Calculations on TlAl3Te5 in P21 with DFT-r2SCAN yield a bulk modulus of 18 GPa. Calculations on Al2CTe in I-42d, tetragonal with DFT-r2SCAN yield a bulk modulus of 96 GPa. With DFT-r2SCAN, we obtain for Ti6Os5Hg in P4/mmm, tetragonal a bulk modulus of 218 GPa. With r²SCAN+rVV10, we obtain for Zn2SnP2Te in I-4m2, tetragonal a bulk modulus of 68 GPa. With DFT-r2SCAN, we obtain for LaGaGeO5 in Pbam, orthorhombic a bulk modulus of 178 GPa. Calculations on Cd2In3GaGe2N8 in P1, triclinic with DFT-r2SCAN yield a bulk modulus of 156 GPa. With r²SCAN+U, we obtain for Cu3Mn3O8 in P4_32_12, tetragonal a bulk modulus of 168 GPa. With DFT-r2SCAN, we obtain for Mg5Hf9N14 in C2/m, monoclinic a bulk modulus of 227 GPa. With DFT-r2SCAN, we obtain for BiScTeO6 in P-31c a bulk modulus of 139 GPa. Calculations on Cs2MnO2 in Ibam, orthorhombic with r²SCAN+U yield a bulk modulus of 27 GPa. Calculations on LaThSc2Bi2Sb2 in R-3m, rhombohedral with DFT-r2SCAN yield a bulk modulus of 65 GPa. With DFT-r2SCAN, we obtain for In2B3Se3 in P-1, triclinic a bulk modulus of 9 GPa. Calculations on TiWB4 in Immm, orthorhombic with DFT-r2SCAN yield a bulk modulus of 306 GPa. With DFT-r2SCAN, we obtain for Na2BiSbSe4 in C2, monoclinic a bulk modulus of 24 GPa. Calculations on Co3Si2P4 in P2_1/c, monoclinic with DFT-r2SCAN yield a bulk modulus of 168 GPa. Calculations on HfAl3 in I4/mmm with DFT-r2SCAN yield a bulk modulus of 114 GPa.